DFT results

HSE06 hybrid DFT run on PdPbF₆ (space group #148) (remark: doubtful: it relaxed to a cell whose proportions differ from the given one's by over 8%) finished: calculated band gap = 3.53 eV
rVV10 run on Ge₃SSe₅ (space group #156) finished: calculated band gap = 0.00 eV
DFT-LDA run on Ca₂SiO₄ (space group #15) finished: calculated band gap = 4.93 eV
rev-vdW-DF2 run on In3AlAs4 (space group Pmm2) finished: calculated band gap = 0.00 eV
HSE06 hybrid DFT run on HfSnO (space group #156) finished: calculated band gap = 0.00 eV
DFT (PBEsol) run on Sn₂CGe (space group #122) finished: calculated band gap = 0.00 eV
HSE06 hybrid DFT run on BaPtO₃ (space group #12) finished: calculated band gap = 3.53 eV
HSE12s run on Ti2SnC (space group R3m) finished: calculated band gap = 0.00 eV
HISS run on Ca₂ZnO₂ClBr (space group #107), in the unit cell of Sr₂ZnO₂ClBr finished: calculated band gap = 4.08 eV
r2SCAN+rVV10 run on Na2V2Br5Cl (space group Amm2) (remark: not the ground state) finished: calculated band gap = 1.32 eV
r2SCAN meta-GGA run on NaSrInF₆ (space group #149), under an applied pressure of 2.5 GPa finished: calculated band gap = 6.54 eV
HSEsol run on CaZrIr₂ (space group #123) finished: calculated band gap = 0.00 eV
TASK run on BeSe (space group #136), +2% axial strain along [001] at fixed cross-section finished: calculated band gap = 4.30 eV; vs observed: unstrained BeSe (F-43m): band gap = 4.0 eV
HSE06 hybrid DFT run on V₄TiO₈ (space group #12), in the unit cell of Al₄TiO₈ finished: calculated band gap = 1.78 eV
MN15 run on Zn6SSeTe4 (space group P3m1) finished: calculated band gap = 2.71 eV
SCAN run on MoCr₇ (space group #139), (001) biaxial strain, ε = -1% finished: calculated band gap = 0.00 eV
HSE06 hybrid DFT run on TaRu₅Si₄ (space group #123), under an applied pressure of 2 GPa finished: calculated band gap = 0.00 eV
DFT (PBEsol) run on MgHfCu₂ (space group #123) finished: calculated band gap = 0.00 eV
HISS run on PtAu2Zn3 (space group P4/mmm) finished: calculated band gap = 0.00 eV
DD-r2SCANH run on Cs₂Li₂SnO₄ (space group #12), in the unit cell of Rb₂Li₂SnO₄ finished: calculated band gap = 6.19 eV
r2SCAN meta-GGA run on K₂Li₂SSe (space group #99) finished: calculated band gap = 3.47 eV
DD-RSH-CAM run on Sc₂SiGeSe₆ (space group #146) finished: calculated band gap = 2.19 eV
HSE06 hybrid DFT run on Ca₅MgSSe₅ (space group #8) finished: calculated band gap = 3.16 eV
v2-sregTM run on Al₄NP₃ (space group #38), (001) biaxial strain, ε = +1.5% (remark: doubtful: the gap is so narrow that the bands may be crossed or inverted) finished: calculated band gap = 0.10 eV